| compound | system | theory | remark | Hf 4f7/2 binding energy (referenced to the vacuum level of the adsorbate-free surface, calibrated to one measured line) [eV] |
|---|---|---|---|---|
| hydroxylated monoclinic HfO₂(1̄11) surface (2.3 terminal OH/nm², 2.3 bridging OH/nm²) | surface Hf atom (bonded to 6 O, and to Co of the adsorbate; 1.6 Å below the adsorbate-free surface's top heavy atom) beside intact adsorbed CoCp(CO)2, adsorbed at an areal density of 0.76/nm² | HSE06 ΔSCF on r²SCAN+rVV10 geometries | its lab check passed, but had no case like this; its calibration, in a metal, may not carry over; a bond of the surface opens; less sure, as electrons probably drifted into a level that the hole pulls down; less sure for a transition metal in a compound | 21.40 |